Crystal	Space group	Functional	Result
O$_{3}$PdTe	P2$_{1}$/m, no. 11	rVV10	hole mass (harmonic mean over directions) 1.821 m_e; shear modulus (Hill average) 19.92 GPa; Young's modulus (Hill average) 51.86 GPa; Poisson's ratio (Hill average) 0.301
Al$_{2}$S$_{2}$Se	Imm2, no. 44	PBEsol+D3(BJ)	hole mass (harmonic mean over directions) 0.790 m_e